At the HSE06 ΔSCF on r2SCAN geometries level, a N-on-S substitution (N(S)) in molybdenite (molybdenum disulfide) in #194 (2H polytype, at the measured lattice, charge -1, atom: Mo with 1 N at 2.02 Å and 5 S at 2.41 to 2.42 Å, 2.0 Å from the defect) (remark: such values missed their lab check, which had only other elements) shows a Mo 3d core-level shift relative to the perfect crystal of -0.38 eV.